Calculated properties

compound, symmetry, method, enthalpy of mixing ΔH_mix from the Cm end members AgZnGaTe3 and AgZnAlTe3 [meV per atom]
ordered AgZnAl0.5Ga0.5Te3, #1, PET-OMat-S (machine-learned potential), -0.101